| compound | space group | system | functional | remark | result |
|---|---|---|---|---|---|
| GeAsSe | Pnna | Si at the Se position (Si<sub>Se</sub>), each chemical potential set to the energy per atom of the pure element | r²SCAN+rVV10 with HSE06 band edges | not checked against measurements | formation energy ΔE<sub>f</sub> with the Fermi level at the center of the bandgap 2.39 eV; energetically most favorable charge state, Fermi level halfway between VBM and CBM 0.00 e |
| HfZrO<sub>4</sub> (hafnium zirconate) | P2<sub>1</sub> | Zn at the Hf position (Zn<sub>Hf</sub>), atomically ordered alloy, each species in equilibrium with its pure elemental phase | HSE | a hybrid suits this metal reservoir poorly; not checked against measurements | formation energy ΔE<sub>f</sub> with the Fermi level at the center of the bandgap 7.21 eV; energetically most favorable charge state, Fermi level halfway between VBM and CBM -2 e; E<sub>form</sub> at the VBM (q = 0) 10.14 eV; E<sub>form</sub> at the VBM (q = -2) 12.95 eV |
| MgZnO<sub>2</sub> | Pmc2<sub>1</sub> | Sc at the Mg position (Sc<sub>Mg</sub>), atomically ordered alloy, each species in equilibrium with its pure elemental phase | rev-vdW-DF2 with HSE06 band edges | not checked against measurements | formation energy ΔE<sub>f</sub> with the Fermi level at the center of the bandgap -2.64 eV; energetically most favorable charge state, Fermi level halfway between VBM and CBM 1 e |
| Ge<sub>4</sub>Se<sub>3</sub>S | P-1 | C at the Ge position (C<sub>Ge</sub>), chemically ordered alloy, 2i position bonded to 3 selenium atoms at 2.55 Å on average, referenced to the pure elemental phases | r²SCAN+rVV10 with HSE06 band edges | not checked against measurements | formation energy ΔE<sub>f</sub> with the Fermi level at the center of the bandgap 4.08 eV; energetically most favorable charge state, Fermi level halfway between VBM and CBM 0.00 e |
| sapphire (aluminium oxide) | - | Pb at the Al position (Pb<sub>Al</sub>), each chemical potential set to the energy per atom of the pure element | r²SCAN with HSE06 band edges | not checked against measurements | formation energy ΔE<sub>f</sub> with the Fermi level at the center of the bandgap 9.36 eV; energetically most favorable charge state, Fermi level halfway between VBM and CBM 1 e |
| cristobalite-like germanium(IV) selenide | I-42d | Hf at the Ge position (Hf<sub>Ge</sub>), each chemical potential set to the energy per atom of the pure element | rev-vdW-DF2 with HSE06 band edges | not checked against measurements | formation energy ΔE<sub>f</sub> with the Fermi level at the center of the bandgap -1.87 eV; energetically most favorable charge state, Fermi level halfway between VBM and CBM 0.00 e |
| rhombohedral YOF | R-3m | interstitial Ru, with the pure elements as reservoirs | HSE | a lower state may be missing; a hybrid suits this metal reservoir poorly; not checked against measurements | formation energy ΔE<sub>f</sub> with the Fermi level at the center of the bandgap 4.31 eV; energetically most favorable charge state, Fermi level halfway between VBM and CBM 2 e; E<sub>form</sub> at the VBM (q = +4) -4.89 eV; E<sub>form</sub> at the VBM (q = +3) -4.29 eV; E<sub>form</sub> at the VBM (q = +2) -2.32 eV; E<sub>form</sub> at the VBM (q = +1) 1.69 eV |
| Cu<sub>2</sub>O (dicopper oxide) | Pn-3m | Co at an interstitial site (Co<sub>i</sub>), each chemical potential set to the energy per atom of the pure element | HSE | a lower state may be missing; a hybrid suits this metal reservoir poorly; not checked against measurements | formation energy ΔE<sub>f</sub> with the Fermi level at the center of the bandgap 2.22 eV; energetically most favorable charge state, Fermi level halfway between VBM and CBM 1 e; E<sub>form</sub> at the VBM (q = +1) 1.20 eV; E<sub>form</sub> at the VBM (q = 0) 3.05 eV |
| GeSi<sub>3</sub> | P-4m2 | Se at the Ge position (Se<sub>Ge</sub>), atomically ordered alloy, each species in equilibrium with its pure elemental phase | rev-vdW-DF2 with HSE06 band edges | not checked against measurements | formation energy ΔE<sub>f</sub> with the Fermi level at the center of the bandgap 1.11 eV; energetically most favorable charge state, Fermi level halfway between VBM and CBM 1 e |
| zinc-blende InAs | F-43m | Zr on In's site, with the pure elements as reservoirs | r²SCAN+rVV10 with HSE06 band edges | not checked against measurements | formation energy ΔE<sub>f</sub> with the Fermi level at the center of the bandgap -0.62 eV; energetically most favorable charge state, Fermi level halfway between VBM and CBM 1 e |
| ferroelectric orthorhombic hafnium dioxide | - | F at an interstitial site (F<sub>i</sub>), each chemical potential set to the energy per atom of the pure element | r²SCAN with HSE06 band edges | a lower state may be missing; not checked against measurements | formation energy ΔE<sub>f</sub> with the Fermi level at the center of the bandgap -1.67 eV; energetically most favorable charge state, Fermi level halfway between VBM and CBM -1 e |
| 2H-molybdenum(IV) sulfide | - | Ni at an interstitial site (Ni<sub>i</sub>), each chemical potential set to the energy per atom of the pure element | HSE | a lower state may be missing; a hybrid suits this metal reservoir poorly; not checked against measurements | formation energy ΔE<sub>f</sub> with the Fermi level at the center of the bandgap 0.50 eV; energetically most favorable charge state, Fermi level halfway between VBM and CBM 0.00 e; E<sub>form</sub> at the VBM (q = +1) 0.01 eV; E<sub>form</sub> at the VBM (q = 0) 0.50 eV |
| cubic scandium(III) oxide | Ia-3 | P at the Sc position (P<sub>Sc</sub>), 8a site, 6-fold coordinated by O, average neighbour distance 2.12 Å, with elemental reservoirs | r²SCAN with HSE06 band edges | not checked against measurements | formation energy ΔE<sub>f</sub> with the Fermi level at the center of the bandgap 6.07 eV; energetically most favorable charge state, Fermi level halfway between VBM and CBM 2 e |
| zircon-type ZrSiO<sub>4</sub> | - | Nb at the Si position (Nb<sub>Si</sub>), each chemical potential set to the energy per atom of the pure element | HSE | a hybrid suits this metal reservoir poorly; not checked against measurements | formation energy ΔE<sub>f</sub> with the Fermi level at the center of the bandgap 1.89 eV; energetically most favorable charge state, Fermi level halfway between VBM and CBM 1 e; E<sub>form</sub> at the VBM (q = +1) -1.33 eV; E<sub>form</sub> at the VBM (q = 0) 3.42 eV; E<sub>form</sub> at the VBM (q = -1) 9.01 eV |
| GaAl<sub>7</sub>N<sub>8</sub> | Cm | Ge at the Al position (Ge<sub>Al</sub>), ordered alloy, Wyckoff position 4b coordinated by 4 N atoms at 1.89 Å on average, using elemental reservoirs | HSE | not checked against measurements | formation energy ΔE<sub>f</sub> with the Fermi level at the center of the bandgap 2.79 eV; energetically most favorable charge state, Fermi level halfway between VBM and CBM 1 e; E<sub>form</sub> at the VBM (q = +1) 0.18 eV |
| fluorite cerium(IV) oxide | - | Ti at the Ce position (Ti<sub>Ce</sub>), each chemical potential set to the energy per atom of the pure element | HSE | a hybrid suits this metal reservoir poorly; not checked against measurements | formation energy ΔE<sub>f</sub> with the Fermi level at the center of the bandgap 3.12 eV; energetically most favorable charge state, Fermi level halfway between VBM and CBM 0.00 e; E<sub>form</sub> at the VBM (q = +4) -1.90 eV; E<sub>form</sub> at the VBM (q = +3) -1.21 eV; E<sub>form</sub> at the VBM (q = +2) -0.04 eV; E<sub>form</sub> at the VBM (q = 0) 3.12 eV |